PBEsol on HSE06 geometries gives Cr on Zr's site in monoclinic ZrO2 (P21/c) (charge -1, spin 3/2, about C1 symmetry, nucleus: O with 1 Cr at 1.94 Å and 2 Zr at 2.05 to 2.07 Å, 1.94 Å from the atom with the most spin) a ¹⁷O A_iso of 1.99 MHz, an anisotropic ¹⁷O hyperfine coupling constant b (A∥ = a + 2b) of 2.08 MHz, a ¹⁷O NQCC of -2.05 MHz and a ∫(ρ↑ − ρ↓) dV over the atom's Voronoi cell of 0.015 electrons.